DFT results

Calculations on hexagonal Al4 N3 P1 in P-6m2 with r²SCAN+D3(BJ) yield a hole effective mass (harmonic mean over directions) of 1.678 m₀. With optB88-vdW, we obtain for rocksalt potassium fluoride (remark: doubtful) a hole effective mass (harmonic mean over directions) of 2.829 m₀. Calculations on orthorhombic Al1 Ga2 P3 in Cmc21 (biaxially strained by +2.4% in the (100) plane) with revPBE yield a hole effective mass (harmonic mean over directions) of 0.313 m₀. With PBE+D3(BJ), we obtain for orthorhombic Mo1 S8 W3 in Pmm2 a hole effective mass (harmonic mean over directions) of 0.660 m₀. Calculations on monoclinic H2 K1 Na1 Se2 in Pm with GGA-PBE yield a hole effective mass (harmonic mean over directions) of 0.782 m₀. Calculations on rhombohedral Ag1 As1 I1 In1 in R3m ((11-20)-plane biaxial strain: -4.5%, cell clamped out of plane) with LDA (remark: doubtful: the gap is so narrow that the bands may be inverted) yield a hole effective mass (harmonic mean over directions) of 0.075 m₀. Calculations on trigonal Al3 Ga1 N6 Sc2 in P3m1 with rSCAN yield a hole effective mass (harmonic mean over directions) of 0.701 m₀. Calculations on orthorhombic C1 O6 Ti2 in C222 with r²SCAN (remark: doubtful) yield a hole effective mass (harmonic mean over directions) of 1.924 m₀. With r²SCAN, we obtain for tetragonal ScTaO4 (scandium orthotantalate) in P-4m2 (constrained to the AlTaO4 lattice) a hole effective mass (harmonic mean over directions) of 1.062 m₀. With GGA-PBEsol, we obtain for tetragonal O9 Sr1 Ta2 Y2 in I4/mmm (at 4 GPa) a hole effective mass (harmonic mean over directions) of 1.508 m₀. With PBE+D3(BJ), we obtain for rhombohedral Ag1 Au1 Br2 O8 in R3m (at 1.5 GPa) (remark: doubtful: the gap is so narrow that the bands may be inverted) a hole effective mass (harmonic mean over directions) of 0.309 m₀. Calculations on orthorhombic Ge1 N4 Si2 in Imma (biaxially strained by +0.8% in the (001) plane) with GFN1-xTB (tight binding) yield a hole effective mass (harmonic mean over directions) of 1.412 m₀, a ΔE vs. the undeformed cell of 1.608 meV atom⁻¹ and an average in-plane stress (tensile positive) of 3.351 GPa.